* Al for Si in plane 1 (site 2, with 2 Ti and 2 Si as neighbours) at a contact of amorphous Ti0.50Si0.50 on Si, sample 10: r2SCAN (VASP, relaxed) impurity segregation energy from the bulk -1.13 eV, shift in the Schottky barrier for electrons 0.183 eV, dopant-induced volume change 1.67 Å3
* C hopping along S(for O)-Si⁴⁺-O at a Si(110)/SiO2 interface, model A (around 7: Si-O-Si 128° and 145°) at -0.1% strain: HSE06 (CP2K, on a learned potential's structure) defect formation energy relative to the atom in c-Si 3.59 eV, energy difference for the hop (final minus initial) 1.60 eV
* P in a void of the film (site 1, with 1 Ti, 2 Ge and 4 Si as neighbours) at a contact of amorphous Ti0.50(Si,Ge)0.50 on Si0.5Ge0.5, sample 14: a tunnelling model on r2SCAN (VASP, relaxed) log₁₀ of the contact resistance-area product in Ω·cm² -9.00
* Ge hopping along Si¹⁺-O-Si³⁺ at a Si(110)/SiO2 interface, model D (across 25: Si-O-Si 152°) at -4.0% strain: PET-MAD (a learned potential) defect formation energy relative to the atom in c-Si 3.00 eV, activation barrier E_a for the diffusion jump 1.71 eV